Compound	System	Method	Remark	Result
C on Si's site near the interface of SiO2 on the polar faces of 4H-SiC (model 3)	1.6 Å into the 4H-SiC from interface 2, the C face, (000-1), of 4H-SiC against SiO2, at a site bonded to 4 C	TASK	one site in one model; the same calculation in HSE06 missed its lab check	effective correlation energy U (charge +1) 0.02 eV; effective correlation energy U (charge 0) 3.09 eV
Ga vacancy near the Al$_{2}$O$_{3}$/In$_{0.5}$Ga$_{0.5}$As(001) (As-terminated) interface	In$_{0.5}$Ga$_{0.5}$As side of interface 2, 8.4 Å in, lower (001) face of In$_{0.5}$Ga$_{0.5}$As with As termination against Al$_{2}$O$_{3}$, 4 As first neighbours	TASK	one site in one model; the defect moves or rebonds away from this site; the same calculation in HSE06 missed its lab check	effective correlation energy U (charge -1) -0.40 eV